DFT results

r2SCAN meta-GGA gives Gd2MoO5 (C2/m) a formation energy of -3.17 eV per atom.
r²SCAN+rVV10 gives platinum(II) sulfide (R-3m) a formation energy of -0.28 eV per atom. When PtS (P42/mmc) is measured, the formation enthalpy is -19.7 kcal/mol (298 K).
r²SCAN+rVV10 predicts that Zr8O10N2Se3 (R-3m) has a formation energy of -3.05 eV per atom.
r²SCAN+rVV10 gives SrAlO(AsO4) (C2/c) a formation energy of -2.61 eV per atom.
HSE06+D3 gives K3Cu5Te4 (P-3m1) a formation energy of -0.48 eV per atom.
r2SCAN meta-GGA predicts that Ta2Mn3Fe (Amm2) has a formation energy of -0.09 eV per atom.
r2SCAN meta-GGA gives LaCe2H6 (Immm) a formation energy of -0.69 eV per atom.
r²SCAN+U predicts that NaFe3Pd2O9 (R-3c) has a formation energy of -1.24 eV per atom.